First-principles data

Crystal & Functional & Remark & Electronic dielectric constant & Static dielectric constant \\
\hline
amorphous Si–Sb–Se (25 at.% Si, 15 at.% Sb and 60 at.% Se) & r²SCAN+rVV10 & a learned potential made the glass & 6.11 & 8.84 \\
amorphous Si-Ca-B-O-N (cation ratio Si:Ca:B = 51:39:10, N/(N+O) = 0.18) & r²SCAN+rVV10 & a learned potential made the glass & 2.83 & 8.30 \\
amorphous Zn0.42Zr0.3In0.28Ox & r²SCAN+rVV10 & a learned potential made the glass & 4.37 & 17.5 \\
amorphous Si0.49Al0.34Ca0.17Ox & r²SCAN+rVV10 & a learned potential made the glass & 2.49 & 6.40 \\
amorphous SiMgPOx (Si:Mg:P = 84:10:6) & r²SCAN+rVV10 & a learned potential made the glass & 2.22 & 4.40 \\
amorphous Si57B43 oxynitride with 17% N & r²SCAN+rVV10 & a learned potential made the glass & 2.32 & 4.00 \\
amorphous Si0.52Al0.28P0.2Ox & r²SCAN+rVV10 & a learned potential made the glass & 2.19 & 4.25 \\
amorphous Ge–Si–S (25 at.% Ge, 39 at.% Si and 36 at.% S) & r²SCAN+rVV10 & a learned potential made the glass & 10.2 & 13.5 \\
amorphous Si0.7Zn0.24Al0.06Ox & r²SCAN+rVV10 & a learned potential made the glass & 2.37 & 5.45 \\
amorphous Sb20Ge18Se62 & r²SCAN+rVV10 & a learned potential made the glass & 8.36 & 19.3 \\
amorphous Ge–Sb–Se (5 at.% Ge, 48 at.% Sb and 47 at.% Se) & r²SCAN+rVV10 & a learned potential made the glass & 14.3 & 31.7 \\
amorphous In–Ge–As–Se (16 at.% In, 19 at.% Ge, 5 at.% As and 60 at.% Se) & r²SCAN+rVV10 & a learned potential made the glass & 8.10 & 15.5 \\
amorphous Hf-La-O-N (cation ratio Hf:La = 57:43, N/(N+O) = 0.28) & r²SCAN+rVV10 & a learned potential made the glass & 5.01 & 24.6 \\
amorphous Si-Al-O-N (cation ratio Si:Al = 57:43, N/(N+O) = 0.1) & r²SCAN+rVV10 & a learned potential made the glass & 2.61 & 6.09 \\
amorphous AlZrOx (Al:Zr = 82:18) & r²SCAN+rVV10 & a learned potential made the glass & 3.25 & 11.4 \\
amorphous SiSrCaOx (Si:Sr:Ca = 80:12:8) & r²SCAN+rVV10 & a learned potential made the glass & 2.35 & 5.71 \\
amorphous Si0.5K0.29B0.21Ox & r²SCAN+rVV10 & a learned potential made the glass & 2.16 & 5.52 \\
amorphous As31Ge26Ga12Se31 & r²SCAN+rVV10 & a learned potential made the glass & 11.0 & 15.3 \\
amorphous boron yttrium oxide (Y/(B+Y) = 0.32) & r²SCAN+rVV10 & a learned potential made the glass & 2.88 & 8.79 \\
amorphous tin indium gallium oxide (Sn0.65In0.28Ga0.07O1.825) & r²SCAN+rVV10 & a learned potential made the glass & 4.31 & 16.5 \\
amorphous Hf0.4La0.25Ta0.23Sr0.12Ox & r²SCAN+rVV10 & a learned potential made the glass & 4.11 & 20.5 \\
amorphous aluminum bismuth oxide (Bi/(Al+Bi) = 0.43) & r²SCAN+rVV10 & a learned potential made the glass & 4.00 & 18.1 \\
amorphous Ta36Al35Hf29 oxide & r²SCAN+rVV10 & a learned potential made the glass & 3.80 & 15.1 \\
amorphous indium zinc oxide (In0.74Zn0.26O1.37) & r²SCAN+rVV10 & a learned potential made the glass & 4.55 & 16.1 \\